Simulation summary

| crystal | symmetry | theory | result |
|---|---|---|---|
| Ga3Pt4Ba2Ge | P-4m2 | r²SCAN | calculated energy band gap 0.00 eV |
| BaZr2Bi2 | I4/mmm | r2SCAN+rVV10 | EFG Vzz (Ba) -4.81 ×10²¹ V/m²; ηQ(Ba) 0.02; absolute value of the nuclear quadrupole coupling constant of barium 27.4 MHz; frequency of the uppermost Ba NQR line 13.7 MHz; EFG Vzz (Zr) 4.94 ×10²¹ V/m²; ηQ(Zr) 0.26 |
| Ga6V6Zr | Immm | r²SCAN | Zr 4d PDOS at EF (states/eV/Zr atom) 0.56; V 3d PDOS at EF (states/eV/V atom) 0.79; Ga 4s PDOS at EF (states/eV/Ga atom) 0.020; Ga 4p PDOS at EF (states/eV/Ga atom) 0.23 |
| Zn2MnWN4 | I-42m | r²SCAN | average Bader charge of Zn 1.14 e; average Bader charge of Mn 1.36 e; average Bader charge of W 2.45 e; average Bader charge of N -1.52 e |
| SnBiF5 | Cm | r²SCAN | bulk modulus B 25 GPa |
| AlGa3Sr | I4mm | r²SCAN | small-sphere absorption in water over the 400–700 nm range 10 μm²/μm³; small-sphere absorption in water over the 700–1350 nm range 4.4 μm²/μm³ |
| La2Pt3ZnGe4 | P-4m2 | r²SCAN | nearest-neighbour bond length d(Pt–Ge) 2.50 Å; nearest-neighbour bond length d(Zn–Ge) 2.58 Å; nearest-neighbour bond length d(La–Ge) 3.31 Å |
| SnAu11Sr | C2/m | r²SCAN | reflectance at 450 nm 52 %; reflectance at 550 nm 66 %; reflectance at 633 nm 70 %; reflectance at 650 nm 71 % |